Computed values

## CrTiV6 (Pm-3)
r2SCAN, with independent particles results
imaginary part of the film's refractive index at 193 nm: 2.31
Re(ñ) of the film at 193 nm: 0.89

## Fe3Ni13 (P-6m2)
r2SCAN, with independent particles results
imaginary part of the film's refractive index at 193 nm: 1.70
Re(ñ) of the film at 193 nm: 1.45
thickness needed to block 193 nm light to OD 3: 64 nm

## Gd3Pt (Pnma)
r2SCAN, with independent particles results
imaginary part of the film's refractive index at 193 nm: 1.54
Re(ñ) of the film at 193 nm: 1.27
thickness needed to block 193 nm light to OD 3: 72 nm

## Ge6Mn6Sm (P6/mmm)
r2SCAN, with independent particles results
imaginary part of the film's refractive index at 193 nm: 2.54
Re(ñ) of the film at 193 nm: 1.67
thickness needed to block 193 nm light to OD 3: 42 nm

## TbPtIn (P-62m)
r2SCAN, with independent particles results
imaginary part of the film's refractive index at 193 nm: 1.83
Re(ñ) of the film at 193 nm: 1.27

## ISb2Te (R-3m)
r2SCAN+rVV10, with independent particles results
imaginary part of the film's refractive index at 193 nm: 1.31
Re(ñ) of the film at 193 nm: 0.91

## AlCa2CrO5 (Ima2)
r2SCAN with the gap of HSE06, with independent particles results
imaginary part of the film's refractive index at 193 nm: 0.21
Re(ñ) of the film at 193 nm: 2.14

## PtSbTe (P213)
r2SCAN+rVV10, with independent particles results
imaginary part of the film's refractive index at 193 nm: 2.13
Re(ñ) of the film at 193 nm: 1.37

## Ir2Si2U (I4/mmm)
r2SCAN, with independent particles results
imaginary part of the film's refractive index at 193 nm: 1.98
Re(ñ) of the film at 193 nm: 2.38
thickness needed to block 193 nm light to OD 3: 52 nm

## Hf2ZrPb (Cmcm)
r2SCAN, with independent particles results
imaginary part of the film's refractive index at 193 nm: 2.35
Re(ñ) of the film at 193 nm: 1.43
thickness needed to block 193 nm light to OD 3: 46 nm

## Fe4GaMn (P3m1)
r2SCAN, with independent particles results
imaginary part of the film's refractive index at 193 nm: 1.52
Re(ñ) of the film at 193 nm: 1.54

## O9V4Zn2 (P-1)
r2SCAN+U with the gap of HSE06, with independent particles results
imaginary part of the film's refractive index at 193 nm: 1.11
Re(ñ) of the film at 193 nm: 2.48

## hexagonal Bi2Ge2Te5 (P-3m1)
r2SCAN+D4 with the gap of HSE06, with independent particles results
imaginary part of the film's refractive index at 193 nm: 1.10
Re(ñ) of the film at 193 nm: 1.09

## AlCuGeS4 (I-4)
r2SCAN with the gap of HSE06, with independent particles results
imaginary part of the film's refractive index at 193 nm: 1.20
Re(ñ) of the film at 193 nm: 2.56

## InN2Zr3 (P63/mmc)
r2SCAN, with independent particles results
imaginary part of the film's refractive index at 193 nm: 1.88
Re(ñ) of the film at 193 nm: 2.01

## Ga4Te (I4/m)
r2SCAN+rVV10, with independent particles results
imaginary part of the film's refractive index at 193 nm: 2.20
Re(ñ) of the film at 193 nm: 0.37

## Ba3Sn4Bi (Cmc21)
r2SCAN+rVV10, with independent particles results
imaginary part of the film's refractive index at 193 nm: 1.89
Re(ñ) of the film at 193 nm: 0.87
thickness needed to block 193 nm light to OD 3: 60 nm

## BCrO4Pb (Pnma)
r2SCAN+U with the gap of HSE06, with independent particles results
imaginary part of the film's refractive index at 193 nm: 0.87
Re(ñ) of the film at 193 nm: 2.72

## Ca9In3O2 (P-3m1)
r2SCAN, with independent particles results
imaginary part of the film's refractive index at 193 nm: 1.54
Re(ñ) of the film at 193 nm: 0.96

## MoO3Y (Pnma)
r2SCAN+U with the gap of HSE06, with independent particles results
imaginary part of the film's refractive index at 193 nm: 0.97
Re(ñ) of the film at 193 nm: 2.79

## V2N (P-3m1)
r2SCAN, with independent particles results
imaginary part of the film's refractive index at 193 nm: 1.91
Re(ñ) of the film at 193 nm: 1.35
thickness needed to block 193 nm light to OD 3: 58 nm

## Ga7GeNa2 (P-4m2)
r2SCAN, with independent particles results
imaginary part of the film's refractive index at 193 nm: 2.18
Re(ñ) of the film at 193 nm: 0.42

## Heusler Co2GeMn
r2SCAN, with independent particles results
imaginary part of the film's refractive index at 193 nm: 1.77
Re(ñ) of the film at 193 nm: 1.93
thickness needed to block 193 nm light to OD 3: 60 nm

## HoPdGa2 (Cmcm)
r2SCAN, with independent particles results
imaginary part of the film's refractive index at 193 nm: 1.91
Re(ñ) of the film at 193 nm: 1.47

## Au6CaSi2 (R-3m)
r2SCAN, with independent particles results
imaginary part of the film's refractive index at 193 nm: 1.55
Re(ñ) of the film at 193 nm: 1.39

## BaH2Ni3O10V2 (R-3m)
r2SCAN+U with the gap of HSE06, with independent particles results
imaginary part of the film's refractive index at 193 nm: 0.81
Re(ñ) of the film at 193 nm: 2.31

## Al2SiTi (I4/mmm)
r2SCAN, with independent particles results
imaginary part of the film's refractive index at 193 nm: 3.21
Re(ñ) of the film at 193 nm: 1.05
thickness needed to block 193 nm light to OD 3: 34 nm

## PTeSe3 (R3m)
r2SCAN+rVV10, with independent particles results
imaginary part of the film's refractive index at 193 nm: 1.13
Re(ñ) of the film at 193 nm: 0.78

## Bi5Se8 (F-43m)
r2SCAN+rVV10, with independent particles results
imaginary part of the film's refractive index at 193 nm: 1.79
Re(ñ) of the film at 193 nm: 0.89

## InNV3 (Pm-3m)
r2SCAN, with independent particles results
imaginary part of the film's refractive index at 193 nm: 2.54
Re(ñ) of the film at 193 nm: 1.74
thickness needed to block 193 nm light to OD 3: 42 nm

## Cu5V2O10 (P21/c)
r2SCAN+U with the gap of HSE06, with independent particles results
imaginary part of the film's refractive index at 193 nm: 1.03
Re(ñ) of the film at 193 nm: 2.21

## Ag3BO3 (silver(I) orthoborate) (R32)
r2SCAN, with independent particles results
imaginary part of the film's refractive index at 193 nm: 0.79
Re(ñ) of the film at 193 nm: 1.91
thickness needed to block 193 nm light to OD 3: 134 nm